First-principles data

compound, space group, functional, formation energy per atom [eV/atom], measured
ordered Mg0.2Zn0.8Pt, "P4/mmm, #123", r2SCAN, -0.69, -
YCo4Si2, "P42/mnm, #136", r2SCAN, -0.42, -
C20H12CuN2O4, C2/c, r2SCAN+rVV10, -0.18, -
NiRhAs6, C2/m, r2SCAN, -0.32, -
Cu2MgSnS4, I-42m, r2SCAN, -0.73, -
Sr2Au3Al, "Pmm2, #25", r2SCAN, -0.73, -
Tl3ScCr2Se6, "C2/m, #12", r2SCAN, -0.94, -
Cs3Sr2PaO6, "C2/m, #12", r2SCAN, -2.75, -
SrCoWO6, "C2, #5", r2SCAN+U, -2.10, -
SrCuOsO5, "C2/c, #15", r2SCAN, -1.60, -
RbNiAsBr6, P312, r2SCAN+U+rVV10, -0.83, -
Ca3UN4, "P2/c, #13", r2SCAN, -1.51, -
La2NiZn3Ga4, "P-4m2, #115", r2SCAN, -0.55, -
Ag7Au3Ga, "P3m1, #156", r2SCAN, 0.01, -
MgRh2Bi4, "R-3m, #166", r2SCAN+rVV10, -0.21, -
La5Ga2Sb, "I4/mcm, #140", r2SCAN, -0.76, -
Au3Bi5Sb, "P31m, #157", r2SCAN+rVV10, 0.01, -
Ni3Si, Pmmn, r2SCAN, -0.40, Ni3Si (Pm-3m): formation enthalpy -149 kJ/mol (298 K)
CoMoO4Cl, "P4/nmm, #129", r2SCAN+U+rVV10, -1.41, -
CaCuSn4, Cmcm, r2SCAN, -0.19, -
C20H30MnN16O4S2, P-1, r2SCAN+rVV10, -0.10, -
C4H6N4O, "P21/c, #14", r2SCAN+rVV10, -0.23, -
YGa2Bi, "P4/mmm, #123", r2SCAN, -0.42, -
LiNiGaF6, "P42nm, #102", r2SCAN+U, -2.80, -